Task: estimate the r2SCAN with HSE06 band edges result for Cl on the O site (ClO) in wurtzite beryllium oxide (P63mc) (remark: a charge may not be stable; this method missed its lab check on levels).
Answer: zero phonon line (hole capture at charge 0) 8.46 eV, relaxation energy (hole capture at charge 0) 2.57 eV, mean phonon energy (hole capture at charge 0) 103 meV, lower bound on the Huang Rhys factor (hole capture at charge 0) 24.9, classical barrier to nonradiative capture (hole capture at charge 0) 3.36 eV and emission width at 300 K (hole capture at charge 0) 1.24 eV

Task: estimate the HSE06-D3//r2SCAN+rVV10 result for HBr/GaN(10-10), clean surface (coverage 1.01 per nm², reacted: split into Br (on Ga) and H (on N), 1 Br-H bond opened) (remark: not checked against measurements; other products may be lower).
Answer: reactive adsorption energy from the gas (negative if exothermic) -3.42 eV

Task: estimate the r²SCAN result for hexagonal layered ZnO with the atomic layers fixed flat (εxx = εyy = -1% referred to the wurtzite phase's (0001) plane) (remark: not checked against measurements).
Answer: lattice constant a 3.203 Å and lattice constant c 4.968 Å

Task: estimate the rev-vdW-DF2 result for Hacac adsorbed on Al-terminated RuAl(100) (Hacac: acetylacetone (enol)) (remark: some starts fell apart, so it may be short-lived).
Answer: zero-point energy change on adsorption 0.02 eV, net Bader charge on the adsorbate -1.73 e, work function change on adsorption (one adsorbate per 1.07 nm²) 0.01 eV and highest harmonic wavenumber of the adsorbate 3059 cm-1

Q: What does ωB97M-V//r2SCAN+rVV10 give for trichloro(cyclopentadienyl)hafnium adsorbed on a full inhibitor layer of bis(dimethylamino)dimethylsilane (bound by SiMe2(NMe2)2 + H* → SiC4H12N* + C2H7N; 1.7 per nm²), less one molecule per cell, on amorphous HfO2 film surface with an areal OH density of 6.7/nm² (supercell area of 1.19 nm²) (remark: not checked against measurements; includes a rearrangement of the surface; one patch of a glass that a learned potential made)?
A: The molecular adsorption energy (negative if bound) is -1.43 eV.

Task: estimate the r2SCAN+rVV10//rev-vdW-DF2 result for the reaction NH3* → NH2* + H* on Rh(211) (remark: not checked against measurements; the slab's lower magnetic state isn't used).
Answer: reaction energy (each species adsorbed separately) -0.43 eV

Task: estimate the r2SCAN+rVV10 result for the reaction SiH3* + H* → SiH2* + H2(g) (elimination from an adsorbed fragment; the group's H leaves with the other site's H, and its Si atom bonds to that site) at two neighbouring atoms of a step's edge (C-SiH3 and C-H) on stepped (0001) surface of 4H-SiC (bilayer step height), all other surface sites capped by H (surface supercell of 2.62 nm²) (remark: not checked against measurements).
Answer: activation barrier (from the start of the path) 3.47 eV and reverse barrier (from the adsorbed products) 1.04 eV

Q: What does rev-vdW-DF2//r2SCAN+rVV10 give for the reaction Ru(tmm)(CO)3 → C7H5O3Ru* + H* (by C-H scission; Ru(tmm)(CO)3 = tricarbonyl(trimethylenemethane)ruthenium) at a full inhibitor layer of hexanethiol (bound by HexSH → C6H13S* + ½ H2; 5.7 per nm²) on clean Ru(0001) (supercell area of 1.57 nm²) (remark: not checked against measurements; from a constrained structure, not a true saddle; the inhibitors move aside, over an unknown barrier)?
A: The transition-state energy (relative to the separated reactants) is 3.97 eV, the activation barrier (from the adsorbed state) is 4.22 eV and the shift of the transition-state energy by the inhibitor (inhibited less uninhibited surface, each at its best site) is 7.00 eV.

Q: What does RPBE give for rock-salt tantalum carbide?
A: The lattice constant a is 4.4954 Å.
Experimentally, it has a = 4.455 Å (B1 (NaCl), MC_x).

Task: estimate the non-spin-polarized r2SCAN+rVV10//rev-vdW-DF2 result for the reaction CH3NCH2* → CH2NCH2* + H* on Cu(111) (remark: the same calculation in rev-vdW-DF2 missed its lab check; these minima needn't be the lowest).
Answer: forward barrier from the local minimum just before the transition state 0.982 eV and reverse barrier from the local minimum just after the transition state 0.552 eV

Task: estimate the LAK on r2SCAN geometries result for an O atom (bonded to 1 In, 1 Ga and 2 Zn; 2.78 Å from the defect) at an O vacancy (charge +2; the missing O was bonded to 2 Ga and 1 Zn; nearest metals Ga at 1.9 Å, Ga at 2.0 Å, Zn at 2.7 Å, Zn at 2.8 Å and Zn at 3.2 Å) in amorphous InGaZnO4 (cooled at 3 K/ps) (remark: such values missed their lab check; a learned potential made the glass; the sign means little, as η is near 1).
Answer: quadrupole coupling C_Q of ¹⁷O -2.62 MHz

Q: What does ωB97X-D3(BJ) give for gaseous InEt3⁻ (doublet, anion of: triethylindium)?
A: The zero-point energy is 5.200 eV.

Q: What does HSE06 on r2SCAN geometries give for Te dopant on the Si lattice site at the positive (interstitial) Frank partial in cubic Si (silicon) (Fd-3m) (Burgers vector 1/3⟨111⟩, line along ⟨110⟩, fault plane (111), core structure: 5/7 ring, with every atom fourfold, one defect per 15.4 Å of line) (remark: not checked against measurements)?
A: The most stable charge state (at the core, Fermi level at mid-gap) is 1 e, the most stable charge state (in the bulk, Fermi level at mid-gap) is 2 e, the transition level above the bulk valence band (+1/0, at the core) is 0.66 eV, the transition level above the bulk valence band (+2/+1, in the bulk) is 0.76 eV and the transition level above the bulk valence band (+1/0, in the bulk) is 1.03 eV.

Task: estimate the RPBE//r2SCAN+rVV10 result for the reaction O-H* + MoF6 → O-MoF5* + HF (first ligand exchange) on hydroxylated α-Al2O3(0001) surface (15.3 bridging OH nm⁻²) (surface supercell of 1.37 nm²) (remark: not checked against measurements).
Answer: adsorption energy before reaction (negative if bound) 0.65 eV, reaction energy (from the separated reactants to the separated products) -0.07 eV, reaction energy (from the separated reactants to the adsorbed products, before desorption) -0.41 eV and desorption energy of the gaseous product 0.34 eV

Q: What does HSE06 on r2SCAN geometries give for an In atom (neighbours O at 2.04, 2.07, 2.13 and 2.53 Å; H at 1.84 Å; nearest metal In at 3.22 Å; 1.84 Å from the defect) at an O vacancy holding one H (charge +1; as H on metal; the missing O was bonded to 3 In and 1 Zn; nearest metals In at 2.1 Å, In at 2.2 Å, Zn at 2.4 Å, In at 2.8 Å and In at 3.4 Å) in a-InGaZnO (In:Ga:Zn = 10:1:1) (remark: such values missed their lab check, which had only other elements; a learned potential made the glass; the sign means little, as η is near 1)?
A: The quadrupole coupling C_Q of ¹¹⁵In is -192 MHz and the field-gradient asymmetry η is 0.96.

Q: What does PBEsol ΔSCF on r2SCAN+rVV10 geometries give for an F atom (no bond to the surface; accepting 3 H bonds from N) of reacted ClF3 (split into ClF2 (with no bond to the surface) and F (on N)) on (0001)-oriented β-Si3N4 with surface concentrations of 6.0 × 10¹⁴ NH2/cm² and 6.0 × 10¹⁴ NH/cm² (surface concentration Γ = 0.67 nm⁻²) (remark: not checked against measurements; other products may be lower)?
A: The core-level F 1s binding-energy shift (relative to F bonded to Cl in gaseous ClF3, the mean over its unlike such atoms) is -5.50 eV.

Q: What does r2SCAN+rVV10//rev-vdW-DF2 give for CCN adsorbed on Si-terminated Mo3Si(110) (remark: the same calculation in rev-vdW-DF2 missed its lab check)?
A: The formation energy (against CH4(g), NH3(g) and H2(g)) is 4.49 eV.

Task: estimate the BEEF-vdW on rev-vdW-DF2 geometries result for an ordered monolayer of the carboxylic acid C7H6O2 (R-COOH → RCOO* + H*, R = phenyl, H* on a surface anion) on clean (001) surface of monoclinic WO3 (2-molecule cell, 3.69 molecules/nm²) (remark: not checked against measurements; protons moved, so the layer isn't quite the equation's product).
Answer: reaction energy per molecule (from the uncoated surface and the gas, negative if favourable) -1.02 eV

Task: estimate the RPBE//rev-vdW-DF2 result for TaF4 adsorbed on the (110) facet of Al3Ta with Al as the terminating layer (remark: the same calculation in rev-vdW-DF2 missed its lab check on binding energies).
Answer: harmonic free energy of adsorption at 10 Pa (200 °C) -0.51 eV, harmonic free energy of adsorption at 10 Pa (300 °C) -0.22 eV and harmonic free energy of adsorption at 10 Pa (400 °C) 0.06 eV

Q: What does r²SCAN give for a vacancy of La next to a vacancy of O in hexagonal La2O3 (P-3m1) (in its lowest form at each charge) (remark: the supercell may bias an open shell's anisotropy; not checked against measurements)?
A: The slope of the formation energy with tensile biaxial strain in the (001) plane (charge -2, Fermi level at the valence band top) is -118 meV/%, the slope of the formation energy with tensile strain under uniaxial stress along [100] (charge -2, Fermi level at the valence band top, minimum over orientations) is -27 meV/% and the slope of the formation energy with tensile strain under uniaxial stress along [100] (charge -2, Fermi level at the valence band top, maximum over orientations) is -14 meV/%.

Task: estimate the optB88-vdW//rev-vdW-DF2 result for the elementary step *AlH3(N(CH3)3) → *AlH3 + *N(CH3)3 on the (110) surface of molybdenum (remark: the same calculation in rev-vdW-DF2 missed its lab check; the barrier may be too low, as DFT didn't follow the whole path; it probably has a faster way to split).
Answer: activation barrier from the adsorbed reactant 1.38 eV and energy of the transition state relative to the gas-phase reactant -2.04 eV

Task: estimate the r2SCAN+rVV10//rev-vdW-DF2 result for the reaction cyclo[CH(SiI3)CHCHCHCH]* → (Cp)* + SiI3* on Ni/Si-terminated NiSi(111) (remark: the same calculation in rev-vdW-DF2 missed its lab check).
Answer: activation barrier from the adsorbed reactant 0.75 eV and energy of the transition state relative to the gas-phase reactant -1.67 eV

Task: estimate the RPBE ΔSCF on r2SCAN+rVV10 geometries result for an O atom (bonded to Mo, and to Ir of the surface) of intact adsorbed MoO2Cl2 on (2×2)-O_fcc/Ir(111) at θ_O = 0.25 (surface concentration Γ = 0.98 nm⁻²) (remark: its lab check passed, but had no case like this; a bond of the surface opens).
Answer: core-level O 1s binding energy (from the Fermi level, calibrated to one measured line) 529.84 eV

Task: estimate the LAK result for an O vacancy in an Mo(110)/amorphous Al2O3/Mo(110) stack with 6.2 more O per nm² (interface 1, 1.2 Å from the electrode's outermost plane, site bonded to 1 Al and 3 Mo, 8.9×10¹³ /cm²) (remark: one site in one model; not checked against measurements).
Answer: formation energy at the electrode's Fermi level (against O2 molecules) 3.83 eV, scavenging energy to move this site's O into the electrode (negative if favourable) (between the electrode's inner atoms) 2.80 eV and energy to move this site's O to the nearer interface (negative if favourable) -0.83 eV